Relaxed structures from a DFT study of one impact of a neutral 25 eV Ar atom on GaN(0001), with three Cl for every four top Ga atoms; incident along the normal, aimed at a point 0.1 Å from the highest atom, on a line that passes 0.13 Å from Cl 2.1 Å above the top and 0.40 Å from Ga at the top

They can include metastable forms, forms that only their symmetry keeps from distorting, and reference structures, such as a clean host or a free molecule. Many lattices were held, and may come from another functional. Learned potentials proposed many of the starting structures, and made any amorphous part.

A slab after an impact (9 Cl, 72 Ga, 9 H and 72 N atoms), relaxed in r2SCAN with the first 33 atoms held:
162
Lattice="-5.5028 9.5311 0 -11.0056 0 0 0 0 30.7" pbc="T T F"
H -9.177 0.01 2
H -11.912 1.589 2
H -9.177 3.168 2
H -3.674 3.187 2
H -6.409 4.766 2
H -3.674 6.345 2
H -9.177 6.364 2
H -11.912 7.943 2
H -9.177 9.522 2
N -3.667 0.003 3.02
N -6.42 1.589 2.954
N -0.921 1.589 3.02
N -9.17 3.18 3.02
N -3.667 3.174 3.02
N -11.923 4.766 2.954
N -6.423 4.766 3.02
N -14.672 6.357 3.02
N -9.17 6.351 3.02
N -11.926 7.943 3.02
N -6.42 7.943 2.954
N -14.672 9.528 3.02
Ga -7.298 0.068 3.603
Ga -10.088 1.589 3.639
Ga -4.665 1.589 3.603
Ga -7.298 3.109 3.603
Ga -12.8 3.245 3.603
Ga -10.167 4.766 3.603
Ga -4.586 4.766 3.639
Ga -12.8 6.286 3.603
Ga -7.298 6.422 3.603
Ga -10.088 7.943 3.639
Ga -4.665 7.943 3.603
Ga -7.298 9.463 3.603
N -1.84 0.006 5.566
N -10.089 1.588 5.566
N -4.578 1.588 5.565
N -7.341 3.184 5.565
N -1.839 3.169 5.566
N -10.081 4.765 5.565
N -4.586 4.765 5.564
N -7.341 6.345 5.564
N -12.844 6.361 5.565
N -15.584 7.941 5.566
N -10.088 7.941 5.564
N -12.843 9.523 5.566
Ga -3.666 0.006 6.225
Ga -6.42 1.588 6.199
Ga -0.927 1.588 6.225
Ga -9.166 3.185 6.225
Ga -3.665 3.169 6.227
Ga -11.923 4.765 6.198
Ga -6.428 4.765 6.226
Ga -9.166 6.346 6.226
Ga -14.67 6.36 6.225
Ga -11.931 7.942 6.225
Ga -6.421 7.941 6.196
Ga -14.669 9.522 6.224
N -9.17 0.003 8.176
N -3.671 0 8.177
N -6.418 1.589 8.166
N -0.917 1.59 8.178
N -9.172 3.18 8.178
N -3.67 3.181 8.178
N -11.925 4.768 8.165
N -6.418 4.767 8.178
N -9.171 6.356 8.177
N -3.669 6.353 8.177
N -11.92 7.944 8.177
N -6.421 7.944 8.164
Ga -7.333 0.004 8.824
Ga -10.088 1.591 8.821
Ga -4.587 1.591 8.826
Ga -12.84 3.182 8.824
Ga -7.335 3.176 8.823
Ga -10.094 4.77 8.825
Ga -4.587 4.767 8.831
Ga -12.839 6.354 8.825
Ga -7.336 6.356 8.824
Ga -10.087 7.942 8.831
Ga -4.589 7.943 8.819
Ga -7.338 9.529 8.822
N -10.089 1.591 10.768
N -4.589 1.593 10.781
N -7.335 3.178 10.778
N -1.84 3.181 10.778
N -10.093 4.776 10.781
N -4.589 4.763 10.789
N -7.339 6.35 10.78
N -12.842 6.351 10.78
N -10.089 7.941 10.787
N -4.586 7.939 10.771
N -12.829 9.529 10.778
N -7.348 9.527 10.777
Ga -9.167 0 11.399
Ga -3.682 0.004 11.436
Ga -6.419 1.592 11.434
Ga -0.922 1.588 11.401
Ga -9.174 3.185 11.407
Ga -3.67 3.174 11.442
Ga -11.927 4.765 11.438
Ga -6.423 4.765 11.441
Ga -9.168 6.358 11.445
Ga -3.668 6.353 11.43
Ga -11.922 7.933 11.435
Ga -6.421 7.939 11.415
N -9.148 0.01 13.343
N -0.923 1.574 13.347
N -3.701 0.016 13.389
N -6.421 1.606 13.387
N -9.188 3.202 13.356
N -3.663 3.177 13.396
N -11.933 4.763 13.391
N -6.424 4.763 13.395
N -14.675 6.362 13.383
N -9.155 6.369 13.401
N -11.918 7.92 13.387
N -6.414 7.941 13.37
Ga -10.088 1.593 13.959
Ga -7.364 3.181 14.031
Ga -1.824 3.157 14.029
Ga -10.098 4.789 14.038
Ga -4.583 4.769 14.035
Ga -15.576 7.97 14.002
Ga -12.816 9.526 14.006
Ga -7.359 9.522 13.991
Ga -4.6 1.611 14.074
Ga -12.848 6.344 14.062
Ga -7.322 6.359 14.056
Ga -10.089 7.946 14.059
N -10.083 1.599 15.907
N -12.767 9.508 15.939
N -7.406 9.501 15.928
N -1.8 3.085 15.981
N -7.437 3.2 15.985
N -4.58 4.78 15.968
N -10.13 4.857 15.983
N -12.877 6.301 16.037
N -7.262 6.373 16.039
N -15.541 8.033 15.955
N -10.084 7.959 16.019
N -4.641 1.668 16.061
Ga -9.097 0.082 16.572
Ga -0.884 1.491 16.574
Ga -9.278 3.219 16.593
Ga -6.401 4.734 16.638
Ga -3.719 6.386 16.642
Ga -6.357 8.013 16.619
Ga -3.712 0.043 16.661
Ga -6.508 1.637 16.693
Ga -3.641 3.234 16.673
Ga -11.965 4.687 16.711
Ga -9.135 6.394 16.674
Ga -11.919 7.903 16.654
Cl -0.461 0.193 18.464
Cl -8.094 1.028 18.489
Cl -10.423 3.442 18.549
Cl -5.995 3.584 18.572
Cl -2.625 4.16 18.554
Cl -4.759 6.706 18.606
Cl -3.828 0.442 18.805
Cl -8.676 6.419 18.801
Cl -12.039 7.542 18.801
